DFT results

compound & symmetry & case & functional & result \\
\hline
hexagonal Ti$_2$InN & P6$_3$/mmc & -1.5% (0001) biaxial strain & TPSS & density of states within about 0.2 eV of the Fermi level 0.466 states/eV per atom \\
monoclinic Cu$_2$In$_3$Bi$_2$ & C2/m & using the Cu$_2$In$_3$Sn$_2$ cell parameters & PBEsol & density of states within about 0.2 eV of the Fermi level 0.351 states/eV per atom \\
monoclinic Pt$_2$Sn$_3$ & P2$_1$/m & -1.5% (010) biaxial strain & BEEF-vdW & density of states within about 0.2 eV of the Fermi level 0.416 states/eV per atom; energy relative to the unstrained cell 2.164 meV/atom; mean in-plane stress, positive in tension -0.815 GPa \\
orthorhombic Ni$_2$CuSn & Amm2 & using the Ni$_2$AgSn cell parameters & r²SCAN & density of states within about 0.2 eV of the Fermi level 0.691 states/eV per atom \\
rhombohedral In$_2$CoNiSb$_2$ & R3m & - & vdW-DF-cx & density of states within about 0.2 eV of the Fermi level 0.381 states/eV per atom \\
orthorhombic VWB$_4$ & Pmmm & uniaxial [100] strain of +2%, laterally clamped & HSE06 & density of states within about 0.2 eV of the Fermi level 0.309 states/eV per atom; energy relative to the unstrained cell 6.829 meV/atom; uniaxial stress, positive in tension 12.93 GPa \\
hexagonal AuZnAs & P6$_3$mc & - & WC & density of states within about 0.2 eV of the Fermi level 0.170 states/eV per atom \\
delta-Al$_3$Ni$_2$ & - & shear strain of +0.75% between the [1$\bar{1}$00] and [0001] directions & r²SCAN & density of states within about 0.2 eV of the Fermi level 0.237 states/eV per atom; energy relative to the unstrained cell 0.228 meV/atom; shear stress 0.741 GPa \\
tetragonal YAuZn$_2$Ge & I4mm & - & PBEsol & density of states within about 0.2 eV of the Fermi level 0.303 states/eV per atom \\
cubic PdAuSn & F$\bar{4}$3m & - & SCAN & density of states within about 0.2 eV of the Fermi level 0.454 states/eV per atom; mean Fermi velocity 9.735 10⁵ m/s \\
orthorhombic TiTaRe$_2$Mo$_2$ & Imm2 & - & LAK & density of states within about 0.2 eV of the Fermi level 0.993 states/eV per atom \\
cubic Fe$_3$In & Fm$\bar{3}$m & - & r²SCAN & density of states within about 0.2 eV of the Fermi level 0.912 states/eV per atom; mean Fermi velocity 3.030 10⁵ m/s; spin polarisation near the Fermi level -66.97 %; elastic constant C11 78.64 GPa; elastic constant C12 170.1 GPa; elastic constant C44 29.94 GPa \\
Mn2B & I4/mcm & - & r²SCAN & density of states within about 0.2 eV of the Fermi level 0.782 states/eV per atom \\
Hf2ZrSe4Te2 & Cm & at 2 GPa & r2SCAN+D3(BJ) & density of states within about 0.2 eV of the Fermi level 0.090 states/eV per atom \\
Pd2NiGe4 & R-3m & on the lattice of Pd2NiSn4 & r²SCAN & density of states within about 0.2 eV of the Fermi level 0.512 states/eV per atom \\
V2Re2Mo3 & C2/m & - & SCAN+rVV10 & density of states within about 0.2 eV of the Fermi level 0.554 states/eV per atom \\
Mg2Ge3 & C2/m & - & HSE06 & density of states within about 0.2 eV of the Fermi level 0.306 states/eV per atom \\
tetragonal TiNbAu$_8$ & P4/m & - & HSE06 & density of states within about 0.2 eV of the Fermi level 0.261 states/eV per atom; spin polarisation near the Fermi level 35.77 %; largest spin moment on one atom 0.867 μB \\
monoclinic Hf$_2$W$_3$Ni & C2 & at a pressure of 8 GPa & HSE12s & density of states within about 0.2 eV of the Fermi level 0.547 states/eV per atom \\
ZnInGeAs3 & Cm & -1.5% biaxial strain in the (001) plane & PBEsol & density of states within about 0.2 eV of the Fermi level 0.035 states/eV per atom; energy relative to the unstrained cell 3.859 meV/atom; mean in-plane stress, positive in tension -1.679 GPa \\
monoclinic RuPtNi$_4$ & C2/m & - & r²SCAN & density of states within about 0.2 eV of the Fermi level 1.717 states/eV per atom \\
tetragonal Hf$_2$TiRu & P4/mmm & -1.5% (001) biaxial strain & PBEsol & density of states within about 0.2 eV of the Fermi level 1.219 states/eV per atom; mean Fermi velocity 3.033 10⁵ m/s; mean in-plane stress, positive in tension -3.368 GPa \\
hexagonal CrTi$_3$C$_2$N$_2$ & P$\bar{6}$m2 & - & r²SCAN & density of states within about 0.2 eV of the Fermi level 0.362 states/eV per atom; spin polarisation near the Fermi level 19.12 %; largest spin moment on one atom 2.519 μB \\
monoclinic Zr$_2$VS$_4$Te$_2$ & Cm & shear strain of +3% between the [010] and [001] directions & rev-vdW-DF2 & density of states within about 0.2 eV of the Fermi level 0.493 states/eV per atom; spin polarisation near the Fermi level 72.71 %; largest spin moment on one atom 1.157 μB; energy relative to the unstrained cell 1.963 meV/atom; shear stress 0.857 GPa \\